First-principles data

r²SCAN-D4//ωB97X-D3(BJ) run on Co(CO)(NO)(OH2) → Co(CO)(OH2) + NO (gas phase) (remark: not checked against measurements) finished: bond dissociation energy at 0 K = 2.27 eV
ωB97M-V//PBE0-D3(BJ) run on gas-phase reaction AlH2(NH2) → AlH + NH3 (remark: not checked against measurements; the program warned about an electronic state) finished: activation enthalpy at 298 K (one step) = 301.4 kJ/mol, Gibbs energy of activation at 298 K and 1 bar (one step) = 298 kJ/mol, Gibbs energy of activation at 500 K and 1 bar (one step) = 297 kJ/mol, Gibbs energy of activation at 700 K and 1 bar (one step) = 296 kJ/mol